Within RPBE on rescaled r²SCAN geometries, the substitutional Al-Ti pair (both on Cu sites) in Cu [Fm-3m] (108-site supercell) (remark: not checked against measurements; only an order of magnitude, with no vibrational entropy) is found to have a log10 of the equilibrium association constant K = [XY]/([X][Y]) in dilute solution at 100 °C (pair and free-solute concentrations per host atom) of 1.8 and a log10 of the equilibrium association constant K = [XY]/([X][Y]) in dilute solution at 400 °C (pair and free-solute concentrations per host atom) of 1.7. The Mn-Mn pair (Mn on Al's site) in Al [Fm-3m] (108-site supercell) was studied in RPBE on rescaled r²SCAN geometries (remark: not checked against measurements; takes r2SCAN's k-mesh correction, which is too large for this functional; may not be converged with the k-mesh; only an order of magnitude, with no vibrational entropy), where its log10 of the equilibrium association constant K = [XY]/([X][Y]) in dilute solution at 100 °C (pair and free-solute concentrations per host atom) equals 2.3 and its log10 of the equilibrium association constant K = [XY]/([X][Y]) in dilute solution at 400 °C (pair and free-solute concentrations per host atom) equals 1.8. Within RPBE on rescaled r²SCAN geometries, the interstitial-substitutional H-O pair, with O replacing Ir and displaced from the ideal lattice site, in Ir [Fm-3m] (108-site supercell) (remark: not checked against measurements; may include binding to the vacancy beside O; only an order of magnitude, with no vibrational entropy) is found to have a log10 of the equilibrium association constant K = [XY]/([X][Y]) in dilute solution at 100 °C (pair and free-solute concentrations per host atom) of 12.2 and a log10 of the equilibrium association constant K = [XY]/([X][Y]) in dilute solution at 400 °C (pair and free-solute concentrations per host atom) of 7.0.